formula  space group  case  theory  remark  result
cubic Mo3Si (molybdenum silicide)  Pm-3n  vacancy-mediated migration of gold, occupying the Mo lattice site, associated with a missing Mo atom  optB86b-vdW on r2SCAN geometries  not checked against measurements  solute-vacancy binding energy (positive if they attract) 1.72 eV
wurtzite GaN  P63mc  gallium-site beryllium adjacent to gallium-site calcium, charge -1, spin 1/2, about C1 symmetry, nucleus: N with 1 Be at 1.80 Å, 2 Ga at 1.96 to 1.98 Å and 1 Ca at 2.25 Å, with the most spin  HSE06  -  isotropic ¹⁴N hyperfine coupling a 30.8 MHz; axial ¹⁴N hyperfine coupling b (A∥ = a + 2b) 36.8 MHz; quadrupole coupling eQVzz/h of ¹⁴N 4.20 MHz; field-gradient asymmetry η 0.31; net spin on the atom (in its Voronoi cell) 0.784 electrons; net s spin on the atom (in its PAW sphere) 0.021 electrons
pre-reaction complex for the gas-phase abstraction reaction GeH4 + O → GeH3 + OH  -  total spin 1  ωB97X-D3(BJ)  -  entropy at 298 K and 1 bar relative to the separated reactants -57.7 J/(mol K); total Hirshfeld charge on the first reactant's atoms -0.02 e; net spin population on the first reactant's atoms 0.03
bilayer of GaSe-type Ga2SSe (Se-Ga-Ga-S from the bottom) on GaSe in AbbA CaaC stacking  -  stacking listed bottom to top, anions in uppercase, layers strained to a common in-plane lattice constant  LDA  not checked against measurements  valence band maximum relative to the vacuum above -5.875 eV; conduction band minimum relative to the vacuum above -4.211 eV
hydroxylated α-cristobalite SiO2(101) (single silanols, 4.9 OH/nm²)  -  band of the bend of OH bonded to Si (the higher in wavenumber of 2 such; one mode per cell) at the reacting site after the step O-H* + HfCp2Cl2 → O-Hf(C5H5)2Cl* + HCl, computational cell 1.6 nm² in area  rev-vdW-DF2  not checked against measurements; the product may have lower forms  infrared intensity (per cell, field normal to the surface) 31 km/mol
CO adlayer/Al-terminated D0₂₃-ZrAl3(110)  -  slab area 1.47 × 10⁻¹⁴ cm² per cell  r2SCAN+rVV10//rev-vdW-DF2  not checked against measurements  mean adsorption energy per adsorbate (negative if bound) (12.2 per nm²) -0.77 eV
SiHCl2 on Ni-terminated δ-Ni2Si(100) (b < a < c setting) with 5.7 Cl nm⁻² preadsorbed  -  slab area 1.05 × 10⁻¹⁴ cm² per cell  rev-vdW-DF2  the layer rearranges into a higher form than its reference, and a lower one may exist  shortest bond from adsorbate Si to surface Ni 2.25 Å; shortest bond from adsorbate H to surface Ni 1.59 Å; Cl-Si bond length within the adsorbate 2.06 Å; Si-H bond length within the adsorbate 1.71 Å
bond-breaking step CH3CH(CH3)OH* → CH3CH(CH3)O* + hydrogen adatom on ruthenium (0001) with a preadsorbed CH2CHCH2 density of 2.9 nm⁻²  -  slab area 1.02 × 10⁻¹⁴ cm² per cell  harmonic transition-state theory on r2SCAN+rVV10//rev-vdW-DF2  the same calculation in rev-vdW-DF2 missed its lab check on clean surfaces' barriers; may be too fast, as any rise to the separated fragments isn't counted  log10 of the forward rate constant in s⁻¹ (200 °C) 9.7; log10 of the forward rate constant in s⁻¹ (300 °C) 10.3; log10 of the forward rate constant in s⁻¹ (400 °C) 10.6
LaAlO3 in the amorphous state  -  reaction Al-O + NH3 → Al-NH2 + H-O of one molecule with one Al-O bond, at a representative 1.81 Å Al–O bond, attacked Al coordinated by 4 O, leaving O by 2 Al and 2 La at 94°, 97° and 158° to the bond  transition-state theory on r2SCAN+rVV10  not checked against measurements; a learned potential made the glass; other bonds change too; may be several orders of magnitude too high; the search is unsure in glasses with a metal; rough, as the saddle's unstable mode wasn't resolved; the attacked bond doesn't fully break; no tunnelling or back reaction  log10 of the rate per bond in s⁻¹ (in equilibrium with the gas at 1 bar, 25 °C) -32.4
clean Rh(111) surface  -  band of the bend of CH bonded to two C and Rh (mixed with the C-C stretch of CH bonded to two C and Rh; the 4th highest in wavenumber of 6 such; 2 modes per cell) at the reacting site before the step C5H5* + H* → CpH (earlier: CpH dissociates at a bond to H), computational cell 1.0 nm² in area  rev-vdW-DF2  not checked against measurements  infrared intensity (per cell, field normal to the surface) 0.1 km/mol
2H-MoS2  P63/mmc  N on S's site next to Nb on Mo's site, 2H polytype, at the measured lattice, charge 0, atom: Mo with 1 N at 2.00 Å and 5 S at 2.40 to 2.43 Å, 2.0 Å from the defect  PBEsol ΔSCF on r2SCAN geometries  such values missed their lab check, which had only other elements  core-level Mo 3d binding-energy shift (relative to the perfect crystal) -0.11 eV
β-Si3N4(0001) with 6.0 NH2 and 6.0 NH per nm²  -  band of the rock of NH2 bonded to N (mixed with the bend of NH bonded to Mo and N; wag of NH2 bonded to two Si; one mode per cell) at the reacting site after the step N-MoF5* + N2H4 → N-MoF4(NHNH2)* + HF (earlier: MoF6 binds at N-H and loses F as HF; one surface proton had also moved), 1.5 nm² cell  r2SCAN+rVV10  such values missed their lab check in r2SCAN+rVV10; the product may have lower forms  harmonic wavenumber 1222 cm-1; harmonic wavenumber with D in place of H 883 cm-1
hydroxylated monoclinic HfO2(-111), with 2.3 terminal OH and 2.3 bridging OH per nm²  -  band of the skeletal bend at S bonded to C and three O (the lower in wavenumber of 2 such; 2 modes per cell) at the reacting site after the step OH* + MeSO3H → O3SMe* + H2O, 1.3 nm² cell  r2SCAN+rVV10  such values missed their lab check in r2SCAN+rVV10; the product may have lower forms  harmonic wavenumber of the band's lowest mode 374 cm-1; harmonic wavenumber of the band's highest mode 407 cm-1
non-crystalline In–Ga–Zn oxide with [In]:[Ga]:[Zn] = 3:1:1  -  In atom (bonded to 5 O; 3.92 Å from the defect) at interstitial H (charge +1; as a hydroxyl; nearest metals Zn at 2.4 Å, In at 2.6 Å, In at 2.7 Å, In at 2.8 Å and In at 3.4 Å)  LAK on r2SCAN geometries  such values missed their lab check, which had only other elements; a learned potential made the glass  quadrupole coupling C_Q of ¹¹⁵In 278 MHz
2×1-reconstructed Ge(001), otherwise Cl-terminated  -  reaction I* + H* → HI(g) (recombinative desorption) at the two atoms of one dimer (Ge-I and Sn-H), slab model with a 2.56 nm² lateral cell  r2SCAN+rVV10  -  I-H distance at the transition state (a bond that the reaction forms) 1.76 Å; Sn-H distance at the transition state (a bond that the reaction breaks) 2.30 Å; Ge-I distance at the transition state (a bond that the reaction breaks) 2.76 Å; lower bound on the transition state's imaginary frequency 96 cm-1
amorphous InGaZnO4 surface carrying 6.9 × 10¹⁴ OH/cm²  -  band of the antisymmetric C-H stretch of CH3 bonded to Si (the higher in wavenumber of 2 such; 3 modes per cell) at the reacting site after the step O-H* + O-SiMe2(NMe2)* → (O)2SiMe2* + HNMe2 (earlier: SiMe2(NMe2)2 binds at O-H and loses NMe2 as HNMe2), computational cell 1.2 nm² in area  r2SCAN+rVV10  such values missed their lab check in r2SCAN+rVV10; one small patch, and a learned potential made the glass; the product may have lower forms  harmonic wavenumber (intensity-weighted mean) 3101 cm-1; anharmonic wavenumber (Morse estimate) 2974 cm-1; harmonic wavenumber with D in place of H 2293 cm-1
wet-etch step in which aqueous H3PO4 breaks the In-O bond of In(OH)2(H2O)-OSn(OH)3 (cluster model of an IGZO- or ITO-type oxide of In, Ga, Zn or Sn)  -  3 extra explicit H2O, [etchant] = 1 M, incoming ligand coordinates to the metal first  ωB97M-V/SMD//B3LYP-D4  this method missed its lab check; includes the metal's uptake of water; the metal may hold too few waters; forms with a further bridge, which can be much lower, were left out  Gibbs energy of the reactant complex relative to the separated reactants (25 °C) -112.0 kJ/mol; Gibbs energy of the first transition state relative to the separated reactants (In-O forms, 25 °C) -107.4 kJ/mol; Gibbs energy of the second transition state relative to the separated reactants (In-O breaks, 25 °C) -99.5 kJ/mol; Gibbs energy of the product complex relative to the separated reactants (25 °C) -113.7 kJ/mol
cleavage of the Si–O bond by H3PO4 in water for the Si(OH)F2-OSiH3 cluster model of SiO2  -  4 extra explicit H2O, [etchant] = 1 M, associative pathway  LC-ωPBE-D3(BJ)/SMD//B3LYP-D4  this method missed its lab check; the change with temperature is unreliable  log10 of the Eyring rate per bond in s⁻¹ (80 °C, 1 mol/L of etchant) 3.7; log10 of the Eyring rate per bond in s⁻¹ (160 °C, 1 mol/L of etchant) 3.6
zircon-type HfSiO4  -  silicon-site boron adjacent to oxygen-site fluorine, charge +1, spin 1/2, about Cs symmetry, nucleus: F with 2 Hf at 2.10 to 2.23 Å, 1 B at 2.23 Å and 1 O at 2.39 Å, part of the defect, 2.42 Å from the atom with the most spin  PBEsol on HSE06 geometries  in a test radical the isotropic part was over 25% off the all-electron value  isotropic ¹⁹F hyperfine coupling a -12.8 MHz; axial ¹⁹F hyperfine coupling b (A∥ = a + 2b) -2.29 MHz
Si(001)-2×1 surface without adsorbates  -  band of the antisymmetric deformation of SiH3 bonded to Si (2 modes per cell) at the reacting site after the step SiH4(g) → SiH3* + H* (at the two atoms of one dimer (bare Si and bare Si)), computational cell 2.4 nm² in area  r2SCAN+rVV10  not checked against measurements; the product may have lower forms  infrared intensity (per cell, field normal to the surface) 3.4 km/mol
the reaction MoF5* → MoF4* + F* on Si-terminated tetragonal MoSi2(112) precovered with 3.2 N(CH3)2 per nm²  -  1.24 nm² cell  r2SCAN+rVV10//rev-vdW-DF2  the same calculation in rev-vdW-DF2 missed its lab check on clean surfaces' barriers; no saddle, as the path falls straight to the products; further bonds break past the saddle  energy of the proposed path's top relative to the gas-phase reactant -2.76 eV
amorphous indium gallium oxide with an atomic In:Ga ratio of 3:1  -  O atom (neighbours Ga at 1.89 Å (which has 4 O), Ga at 1.93 Å (4 O), In at 2.30 Å (6 O), In at 2.32 Å (5 O)), pristine structure from quench run 6, 1 eV line broadening, absolute energy scale set by the measured peak of ZnO  r2SCAN with a full core hole  not checked against measurements; a learned potential made the glass  peak cross-section of the O K-edge absorption (1st of 3 peaks) 1.31 Mb; peak cross-section of the O K-edge absorption (2nd of 3 peaks) 1.07 Mb; peak cross-section of the O K-edge absorption (3rd of 3 peaks) 0.28 Mb
hexagonal Ti2AlN (titanium aluminum nitride)  P63/mmc  vacancy-mediated migration of lanthanum, occupying the Al lattice site, associated with a missing Al atom  optB86b-vdW on r2SCAN geometries  the same calculation in r2SCAN missed its lab check  activation energy of diffusion at a fixed vacancy concentration 0.10 eV
polar orthorhombic (Pca21) Hf0.5Zr0.5O2 with Ti on 12.5% of the cation sites  -  clamped to the polar phase's (111) plane at 0% biaxial strain, in its own lowest orientation, one quasi-random Hf14Zr14Ti4O64 cell  r2SCAN+rVV10  -  effective coordination number of Ti 6.0; mean bond length of Ti 2.011 Å; effective coordination number of Hf 6.7; mean bond length of Hf 2.126 Å; effective coordination number of Zr 6.7; mean bond length of Zr 2.139 Å
monoclinic ZrO2  P21/c  zirconium-site germanium adjacent to oxygen-site nitrogen, charge +4, at a 3-fold site of O, C1 symmetry, atom: the defect's N, with 2 O, 1 Ge and 1 Zr as neighbours  r2SCAN  -  single-atom (Einstein) wavenumber (stiffest axis, with all other atoms held) 1014 cm-1; single-atom (Einstein) wavenumber (middle axis, with all other atoms held) 854 cm-1; single-atom (Einstein) wavenumber (softest axis, with all other atoms held) 460 cm-1
post-reaction complex of the gas-phase protolysis HfF3I + HI → HfF2I2 + HF  -  multiplicity = 1  ωB97M-V//ωB97X-D3(BJ)  not checked against measurements  enthalpy at 298 K relative to the separated reactants 7.3 kJ/mol
non-crystalline In–Ga–Zn oxide with [In]:[Ga]:[Zn] = 1:3:6  -  Ga atom (bonded to 4 O; 2.87 Å from the defect) at an O vacancy holding one H (charge +1; as H on metal; the missing O was bonded to 1 Ga and 3 Zn; nearest metals Zn at 1.7 Å, Zn at 2.1 Å, Ga at 2.7 Å, Zn at 2.7 Å and Ga at 3.5 Å)  r2SCAN  not checked against measurements; a learned potential made the glass; without the cell's charged background, about 0.2 eV higher per unit of positive charge; with the core hole its sign may differ  initial-state Ga 1s binding-energy shift (relative to its element's mean in the defect-free film) -0.06 eV; initial-state Ga 1s binding-energy shift (relative to the same atom without the defect) -0.01 eV
Au_n cluster (n = 3) adsorbed on a 1T-phase SnS2 monolayer  -  most stable configuration found, no reaction with the surface  rev-vdW-DF2  the same calculation in r2SCAN+rVV10 missed its lab check; a much lower form may have been missed; rests on an intact structure that is metastable against reacting with the surface; the flat form may be barely stable, or a saddle  binding energy per atom against isolated adatoms (positive if bound) 0.64 eV; energy to detach one atom as an isolated adatom 1.35 eV
cubic Ru-Al compound RuAl  Pm-3m  stretched along [210], otherwise unconstrained  r2SCAN  -  strain energy (at 15% tensile strain) 193.8 meV/atom
cubic Y2O3  Ia-3  F on O's site next to Zr on Y's site, charge +1, spin 1/2, on the Y site with 6 O at a mean 2.28 Å, about C1 symmetry, nucleus: O with 4 Y at 2.24 to 2.32 Å, 3.9 Å from the atom with the most spin  PBEsol on HSE06 geometries  -  isotropic ¹⁷O hyperfine coupling a -8.38 MHz; axial ¹⁷O hyperfine coupling b (A∥ = a + 2b) -1.75 MHz; quadrupole coupling eQVzz/h of ¹⁷O -0.62 MHz; net spin on the atom (in its Voronoi cell) 0.032 electrons
amorphous Ga-Zn oxide (Ga:Zn = 2:1)  -  O atom (bonded to 2 Ga and 1 Zn; 3.03 Å from the defect) at interstitial H (charge -1; as H on metal; nearest metals Ga at 1.6 Å, Zn at 1.8 Å, Zn at 3.0 Å, Ga at 3.4 Å and Ga at 3.4 Å)  LAK on r2SCAN geometries  such values missed their lab check; a learned potential made the glass; usually not the lowest form at this charge  quadrupole coupling C_Q of ¹⁷O 3.02 MHz
β-ZrF4(100)  -  reaction Zr(CH3COO)4* → Zr vacancy + Zr(CH3COO)4(g) at a top Zr atom (originally bonded to 6 F), 1.54 nm² cell  ωB97M-V//r2SCAN+rVV10  not checked against measurements; a state may be metastable  desorption energy of the etch product 4.62 eV